Relaxed structures from a DFT study of Mg on Ti's site next to interstitial H in TiO2 (P42/mnm)

They can include metastable forms, forms that only their symmetry keeps from distorting, and reference structures, such as a clean host or a free molecule. Many lattices were held, and may come from another functional. Learned potentials proposed many of the starting structures, and made any amorphous part.

A supercell with the defect (1 H, 1 Mg, 96 O and 47 Ti atoms, charge -1), relaxed in r2SCAN:
145
Lattice="0 9.1924 8.8595 9.1924 0 -8.8595 0 9.1924 -8.8595" pbc="T T T"
O 7.777 7.811 -14.769
Ti 9.162 9.208 -14.792
O 8.306 5.517 -13.305
O 8.296 10.093 -13.281
Ti 6.882 11.485 -13.246
Ti 9.155 4.537 -11.813
O 7.793 7.792 -11.812
Ti 4.592 9.184 -11.811
O 5.996 10.584 -11.805
O 7.793 12.395 -11.801
Ti 9.183 13.793 -11.82
O 8.294 5.489 -10.34
Ti 6.903 6.901 -10.335
O 5.495 8.285 -10.337
O 3.701 10.094 -10.34
O 8.295 10.087 -10.335
Ti 6.897 11.464 -10.297
O 5.497 12.886 -10.337
O 8.292 14.713 -10.334
Ti 9.145 4.557 -8.86
O 6.004 5.987 -8.855
O 3.193 7.796 -8.863
O 7.794 7.787 -8.862
Ti 0.091 9.211 -8.887
Ti 4.584 9.176 -8.854
O 1.425 10.595 -8.857
O 5.995 10.586 -8.864
O 3.207 12.391 -8.861
O 7.793 12.396 -8.866
Ti 4.628 13.788 -8.851
Ti 9.138 13.817 -8.852
O 6.002 15.187 -8.864
O 7.811 3.24 -8.773
O 8.315 0.916 -7.385
O 5.486 3.661 -7.395
O 3.7 5.496 -7.375
O 8.312 5.514 -7.361
Ti 2.307 6.891 -7.376
Ti 6.907 6.88 -7.381
O 0.901 8.285 -7.37
O 5.493 8.284 -7.389
O 3.701 10.091 -7.385
O 8.298 10.088 -7.39
Ti 2.317 11.509 -7.372
O 5.495 12.893 -7.383
O 8.291 14.71 -7.389
Ti 6.873 16.113 -7.38
Ti 6.96 2.413 -7.331
Ti 6.903 11.494 -7.339
O 6.007 1.397 -5.885
O 3.197 3.193 -5.911
O 7.811 3.208 -5.875
Ti 4.552 4.61 -5.907
O 1.404 5.996 -5.915
O 6.004 5.976 -5.914
O 3.202 7.795 -5.917
O 7.783 7.798 -5.901
Ti 4.618 9.196 -5.909
Ti 9.189 9.173 -5.893
O 1.398 10.598 -5.911
O 5.995 10.582 -5.925
O 3.203 12.386 -5.898
O 7.797 12.398 -5.929
Ti 4.574 13.808 -5.886
O 5.997 15.187 -5.905
O 0.917 3.704 -4.45
O 5.495 3.695 -4.427
O 3.706 5.495 -4.435
O 8.297 5.5 -4.428
Ti 6.879 6.879 -4.432
Ti 2.321 6.954 -4.412
O 0.901 8.3 -4.434
O 5.479 8.267 -4.442
O 3.679 10.076 -4.443
O 8.302 10.092 -4.438
Ti 2.3 11.447 -4.427
Ti 6.899 11.512 -4.39
O 0.9 12.891 -4.419
O 5.488 12.894 -4.435
O 3.698 14.698 -4.434
Ti 6.895 16.064 -4.427
O 5.492 17.482 -4.428
O 3.2 3.198 -2.959
Ti 4.61 4.589 -2.953
O 1.403 5.989 -2.977
O 7.779 7.802 -2.96
Ti 0.005 9.178 -2.958
O 5.977 10.557 -3.043
O 3.189 12.388 -2.96
O 7.827 12.424 -3.045
O 1.399 15.189 -2.959
O 6.002 15.183 -2.956
O 5.993 5.996 -2.948
O 3.184 7.785 -2.947
Ti 4.671 9.246 -2.948
Ti 9.146 9.235 -2.923
O 1.398 10.59 -2.945
Ti 4.608 13.765 -2.935
O 3.202 16.99 -2.946
Ti 2.331 2.323 -1.486
O 0.899 3.69 -1.475
O 3.695 5.485 -1.475
Ti 2.256 6.821 -1.518
Ti 6.88 6.935 -1.475
O 0.891 8.281 -1.477
O 5.472 8.291 -1.467
O 3.704 10.115 -1.473
O 8.349 10.064 -1.462
Ti 2.266 11.542 -1.479
Mg 6.909 11.513 -1.484
O 0.892 12.899 -1.474
O 5.449 12.906 -1.472
O 3.69 14.696 -1.477
Ti 2.276 16.04 -1.475
O 0.911 17.468 -1.481
O 1.395 5.988 0.006
O 3.169 7.777 -0.002
O 7.747 7.855 0.008
Ti 0.012 9.191 0.004
Ti 4.412 9.162 -0.004
O 1.403 10.586 -0.005
O 3.179 12.4 0.002
Ti 4.629 13.768 -0.033
O 1.396 15.184 0.002
H 6.717 9.659 0.051
O 6.088 10.408 0.061
O 0.923 3.706 1.491
O 3.695 5.496 1.474
Ti 2.276 6.864 1.476
O 0.895 8.283 1.477
O 5.458 8.268 1.48
O 3.694 10.106 1.475
Ti 2.269 11.527 1.474
O 0.892 12.897 1.466
O 3.191 7.801 2.946
Ti 4.651 9.212 2.946
O 1.396 10.594 2.945
Ti 0.058 4.621 2.964
O 1.408 5.994 2.963
Ti 0.032 13.817 2.966
Ti 2.327 6.96 4.432
O 0.904 8.294 4.422
O 3.696 10.088 4.432
Ti 2.288 11.456 4.424
O 1.406 10.596 5.904
